Calculated properties

When cubic CoNiZn2 in Fm-3m is calculated with DFT-r2SCAN, the density of states within about 0.2 eV of the Fermi level is 0.518 states/eV per atom and the mean Fermi velocity is 3.815 10⁵ m/s.

We ran vdW-DF3-opt2 on Cr in Pm-3n and found that its density of states within about 0.2 eV of the Fermi level is 0.668 states/eV per atom.

When Ti4Nb4Rh in I4/mmm is calculated with SG4, the density of states within about 0.2 eV of the Fermi level is 1.519 states/eV per atom.

When the (100) orthorhombic Au2Ca2Cu surface in Immm (4.2 Å thick layer) is calculated with DFT-r2SCAN (remark: doubtful), the density of states within about 0.2 eV of the Fermi level is 0.409 states/eV per atom.